First-principles data

H5K3Mn (No. 140), neutral vacant K site (Va_K) (10-fold site), 36-site supercell, all Δμ = 0 relative to the elemental phases by HSE06 hybrid DFT (remark: not the ground state; doubtful: it includes the strain energy of another functional's geometry) -> defect formation energy 2.80 eV
Ga2PAs (P1), neutral As interstitial, 32-atom cell, from the pure elements by DFT (PBEsol) -> defect formation energy 3.43 eV
AlF6Fe (No. 148), neutral Fe-on-Al antisite (Fe_Al), 32-site supercell, all Δμ = 0 relative to the elemental phases by mBEEF (remark: doubtful: it includes the strain energy of another functional's geometry) -> defect formation energy 5.43 eV
BiK2S4Y (No. 10), neutral Y-on-Bi antisite (Y_Bi), 32-site supercell, all Δμ = 0 relative to the elemental phases by DFT-LDA (remark: doubtful: it includes the strain energy of another functional's geometry) -> defect formation energy -4.66 eV
Bi2Pd3S2 (No. 199), neutral Pd self-interstitial (Pd_i), 28-site supercell, all Δμ = 0 relative to the elemental phases by DFT-LDA (remark: doubtful: it includes the strain energy of another functional's geometry) -> defect formation energy 0.29 eV
GeSi7 (No. 13), neutral vacant Si site (Va_Si) (site 4 of 4), supercell of 32 atoms, under silicon-rich conditions by r2SCAN meta-GGA -> defect formation energy 4.02 eV
InIr2Sc4 (No. 166), neutral vacant In site (Va_In), 49-site supercell, all Δμ = 0 relative to the elemental phases by DFT-LDA (remark: doubtful: it includes the strain energy of another functional's geometry) -> defect formation energy 1.77 eV
CsRbS2 (No. 44), neutral vacant Rb site (Va_Rb), 32-site supercell, all Δμ = 0 relative to the elemental phases by r2SCAN meta-GGA -> defect formation energy 2.76 eV